Computed values

compound & space group & case & theory & remark & result \\
\hline
Ga at the (10-12)[1-210] symmetric tilt grain boundary in hcp Ru & - & substituting on the most open Ru site, one solute atom per 0.69 nm² & r²SCAN & this method missed its lab check & segregation energy ΔE_seg from a bulk Ru substitutional site (negative if bound) -0.12 eV \\
CH₄ adsorbate on Cl-modified α-cristobalite SiO₂(101) (Cl: 4.9 nm⁻²) & - & coverage 0.61 per nm², intact & r2SCAN+rVV10 & not checked against measurements & adsorption energy (negative if bound) -0.14 eV \\
beta-gallia & - & osmium incorporated on the gallium sublattice, charge +1, spin 1, on the Ga site with 6 O at a mean 2.00 Å, about Cs symmetry & r2SCAN on HSE06 geometries & - & N↑ − N↓ summed over all Ga atoms 0.04 electrons; N↑ − N↓ summed over all O atoms 0.52 electrons; N↑ − N↓ summed over all Os atoms 1.44 electrons \\
amorphous In-Ga-Zn oxide (In:Ga:Zn = 5:1:3) & - & metal with a share of the trapped electrons at an O vacancy holding one H (charge -1; with two electrons trapped on metals) & HSE06 on r2SCAN geometries & such values missed their lab check, which had only other elements; a learned potential made the glass; most sites may ionize in a larger cell; most sites are probably less stable than at charge +1 & mean abs(C_Q) of ¹¹⁵In over 30 sites where the atom is In 265 MHz; lowest absolute value of C_Q(¹¹⁵In) across 30 sites occupied by indium 88 MHz; largest absolute ¹¹⁵In quadrupole coupling constant C_Q among 30 sites where the atom is In 443 MHz; standard deviation (1σ) of the magnitude of the ¹¹⁵In quadrupolar coupling constant C_Q over 30 In sites 92 MHz; unsigned ¹¹⁵In QCC (C_Q), avg. of the 20 sites with In–O CN of 4 253 MHz; unsigned ¹¹⁵In QCC (C_Q), avg. of the 6 sites with In–O CN of 5 205 MHz \\
dangling bond on an N atom bonded to two Al and one Ga, near Si₃N₄/polar-Al₀.₂₅Ga₀.₇₅N interfaces & - & 0.8 Å into the Al0.25Ga0.75N from interface 2, the N face, (000-1), of Al0.25Ga0.75N against Si3N4, total charge 0, reaction: N-H → bare N + H on a nearby anion & HISS & one path at one site in one model; not checked against measurements & energy barrier from the initial state to the transition state 1.07 eV; reverse barrier 1.00 eV; ΔE_rxn 0.08 eV \\
monoclinic hafnium dioxide & - & interstitial hydrogen atom adjacent to calcium incorporated on the hafnium sublattice, charge 0, spin 1/2, about C1 symmetry, nucleus: O with 2 Hf at 2.07 to 2.12 Å, 1 O at 2.31 Å and 1 Ca at 2.48 Å, with the most spin & r2SCAN on HSE06 geometries & this charge is never the stable one; in a test radical the isotropic part was over 25% off the all-electron value & isotropic part of the ¹⁷O hyperfine tensor -83.9 MHz; ¹⁷O dipolar hyperfine coupling T (A∥ = a_iso + 2T) -89.4 MHz \\
wurtzite aluminium nitride & P6₃mc & interstitial aluminum, net spin 1 μB at charge 0 and 0 μB at charge -1, in a metastable form at charge 0 & HSE06 & - & (0/-) CTL above the VBM 4.89 eV; (0/-) CTL below the CBM 0.71 eV \\
bare α-Al2O3(1-102) & - & ordered monolayer of the carboxylic acid C11H5F17O2 (R-COOH → RCOO* + H*, R = 1H,1H,2H,2H-perfluorodecyl, H* on a surface anion), 2.05 molecules per nm², 1 per cell & optB88-vdW on rev-vdW-DF2 geometries & this kind of calculation missed its lab check; such changes were mostly too negative & coating-induced work function change Δφ from the vacuum level shift under flat-band conditions -1.11 eV \\
SiH₃Cl adsorbed on Ni/Si-terminated NiSi(111) precovered with 1.9 ethylcyclopentadienyl groups per square nanometre & - & 1.54 nm² cell & rev-vdW-DF2 & an adsorbed state may be short-lived & shortest Si–Ni bond length between adsorbate and surface 2.35 Å; shortest bond from adsorbate Si to surface Si 2.67 Å; shortest H–Ni bond length between adsorbate and surface 1.52 Å; longest Si-H bond length in the adsorbate 1.81 Å; intra-adsorbate Si–Cl bond length 2.16 Å \\
H interstitial in amorphous In-Ga-Sn-O (In:Ga:Sn = 4:1:1) & - & - & HISS & a learned potential made the glass; not checked against measurements; leaves out levels buried in the valence band; some of its traps are shallow in r2SCAN, and may ionise in a larger cell & standard deviation of the occupied single-particle (Kohn-Sham) defect level across sites, hydroxyl beside two trapped electrons, q = -1 0.62 eV \\
α-quartz germanium oxide & - & selenium incorporated on the oxygen sublattice, in the growth that favours it most, with chemical potentials relative to the elements of -0.47 eV for Se and -2.64 eV for O & r2SCAN with HSE06 band edges & an unsure finite-size correction; not checked against measurements & E_f(q = +3, EF = E_VBM) -3.76 eV \\
amorphous mixed oxide of indium, gallium and zinc in the atomic proportions 1:4:1 & - & Ga atom (bonded to 4 O; 2.28 Å from the defect) at an O vacancy (charge +2; the missing O was bonded to 3 Ga; nearest metals Ga at 1.7 Å, Ga at 2.3 Å, Ga at 2.3 Å, Ga at 3.4 Å and Ga at 3.6 Å) & r²SCAN & such values missed their lab check; a learned potential made the glass & ⁷¹Ga C_Q 28.3 MHz; ηQ 0.39 \\